DFT (r2SCAN) gives Zr4RuCu [Cmmm] (-0.5% biaxial strain in the (100) plane) a maximum distance from Zr to its first-shell neighbors of 3.280 Å and a strain perpendicular to the (100) plane of 0.500 %. hybrid DFT (HSE06) predicts that Sr2MgAu [No. 160] has a volume per atom of 38.0 A^3/atom. DFT-PBEsol gives monoclinic LiMnO2 [C2/m] (remark: not the ground state) a wavenumber of the lowest-lying optical phonon at the Brillouin zone centre (negative if imaginary) of 122.8 cm⁻¹. r²SCAN+D3(BJ)+SOC gives BaRh2Sb2 [I4/mmm] a volume per atom of 24.5 A^3/atom. DFT (r2SCAN) gives ZrTa2Ge2Si4 [No. 21] a λe-ph of 0.264 and an electronic mean free path at room temperature of 16.25 nm. PET-MAD-S 1.6 (machine-learned potential) predicts that MgHgTe2 [No. 156] has a second-order elastic constant C44 of 11.52 GPa, a Voigt-Reuss-Hill Poisson ratio ν_VRH of 0.335, a polycrystalline longitudinal elastic wave velocity vl of 3.113 km/s, an aggregate shear-wave velocity VS of 1.549 km/s and a θD from elastic constants of 158.6 K. DFT (r2SCAN) predicts that RbNa2CuS2 [I4/mmm] has a wavenumber of the lowest-lying optical phonon at the Brillouin zone centre (negative if imaginary) of 25.10 cm⁻¹. AM05 predicts that YScNi4Ga2 [No. 187] has a formation energy of -0.57 eV per atom. SevenNet-l3i5 (machine-learned potential) gives CdAl4Sb4Se [No. 160] a volume per atom of 30.2 A^3/atom. DFT-PBEsol gives LaPdSi [No. 187] (uniaxial [1-100] strain of +2.4%) a DOS within ~0.2 eV of EF of 0.838 states/eV per atom, an average Fermi velocity of 3.438 10⁵ m/s, an elastic strain energy of 2.889 meV per atom and a σ_uniaxial (tensile > 0) of 1.554 GPa. DFT (r2SCAN) gives InGa2N3 [Imm2] (-1% biaxial strain in the (100) plane) an elastic strain energy of 3.107 meV per atom and an average of the two in-plane principal stresses (tension taken as positive) of -3.743 GPa. PET-OMat-S (machine-learned potential) gives CoRu3Pd4Si4 [No. 121] a B0 of 175 GPa. DFT (r2SCAN) gives HgGa4P4Se [R3m] a volume per atom of 21.7 A^3/atom. DFT-PBEsol gives TiWGeSi3 [C2] a polycrystalline longitudinal elastic wave velocity vl of 6.641 km/s, an aggregate shear-wave velocity VS of 3.979 km/s and a θD from elastic constants of 544.5 K. LAK predicts that Ta2WMoN4 [No. 38] has a DOS within ~0.2 eV of EF of 0.389 states/eV per atom. SG4 gives Mg3HgSSe3 [No. 38] a me* of 0.14 m0. GFN1-xTB (tight binding) gives InGa5P6 [No. 156] a polycrystalline shear modulus in the Voigt-Reuss-Hill approximation of 37.44 GPa, an isotropic Young's modulus in the Voigt–Reuss–Hill (VRH) scheme of 95.51 GPa, a second-order elastic constant C11 of 123.6 GPa, a second-order elastic constant C12 of 47.78 GPa, a second-order elastic constant C13 of 36.11 GPa and a second-order elastic constant C33 of 151.9 GPa. DFT-PBEsol gives MnZn12 [Im-3] (remark: without LO-TO splitting) an ω_max(Γ) of 243 cm⁻¹. hybrid DFT (HSE06) predicts that CuMoO4-III [P-1] (-1.5% biaxial strain in the (010) plane) (remark: not the ground state) has a magnetic moment of 0.17 μB per atom. DFT (r2SCAN) gives Hg3ZnTe4 [No. 6] (uniaxial [100] strain of -1.2%) a wavenumber of the lowest-lying optical phonon at the Brillouin zone centre (negative if imaginary) of 12.39 cm⁻¹. PET-OMAD-S (machine-learned potential) predicts that CuPd [No. 187] has a polycrystalline shear modulus in the Voigt-Reuss-Hill approximation of 60.50 GPa, an isotropic Young's modulus in the Voigt–Reuss–Hill (VRH) scheme of 162.7 GPa, a second-order elastic constant C11 of 262.8 GPa, a second-order elastic constant C12 of 141.4 GPa, a second-order elastic constant C13 of 116.7 GPa and a second-order elastic constant C33 of 294.5 GPa. hybrid DFT (HSE06) predicts that ScIn2Al [No. 123] (remark: without LO-TO splitting) has an ω_max(Γ) of 246 cm⁻¹. PET-OMAD-S (machine-learned potential) gives MgGePN [I212121] a polycrystalline shear modulus in the Voigt-Reuss-Hill approximation of 38.69 GPa, an isotropic Young's modulus in the Voigt–Reuss–Hill (VRH) scheme of 101.4 GPa, a highest Γ-point phonon frequency of the simulation cell of 590.0 cm⁻¹, an E_mix (ref. MgGeP2 and MgGeN2, both I-42d) of 180.0 meV per atom, a Voigt-Reuss-Hill Poisson ratio ν_VRH of 0.311 and a polycrystalline longitudinal elastic wave velocity vl of 6.200 km/s. PET-MAD-S 1.6 (machine-learned potential) gives InAl3P2SbAs [Amm2] (remark: without LO-TO splitting) an ω_max(Γ) of 387 cm⁻¹.